Calculated properties

Formula	System	Functional	Remark	Result
unsupported 8-cation-layer (011) slab cleaved from ferroelectric o-ZrO<sub>2</sub> (Pca21)	4 adsorbed H<sub>2</sub>O per face in a 38 Å² cell, negative face given 1 H⁺ taken from the positive face, polar direction c	r2SCAN on r2SCAN+rVV10 geometries	not checked against measurements; the bare film is only metastable	H<sub>2</sub>O uptake energy per cell with respect to the clean slab (negative values favor uptake) -10.081 eV
freestanding (101)-oriented tetragonal HfO<sub>2</sub> (P42/nmc) thin film with a thickness of 5 cation layers	both surfaces with 1 × (2 Cl in place of one O) per 45 Å² cell each, indexed to a 3.6 Å × 3.6 Å × 5.2 Å cell	r2SCAN+rVV10	not checked against measurements; the bare film is only metastable	energy of the exchange reaction between the bare film and HCl, evolving H<sub>2</sub>O, per O replaced by 2 Cl (negative if exothermic) -2.278 eV; ionisation potential shift relative to the clean slab (measured from the bulk valence band maximum, averaged over the two faces) 1.01 eV